Calculated properties

At the r²SCAN on HSE06 geometries level, Fe_{i} in 4H-carborundum in P6_3mc (4H polytype, charge -1, spin 1/2, about C1 symmetry, nucleus: C with 4 Si at 1.80 to 2.03 Å and 1 Fe at 1.98 Å, 1.98 Å from the atom with the most spin) (remark: in a test radical the isotropic part was over 25% off the all-electron value) shows an isotropic ¹³C hyperfine coupling constant of 2.62 MHz and a ¹³C anisotropic hyperfine parameter b (A∥ = a + 2b) of 5.23 MHz.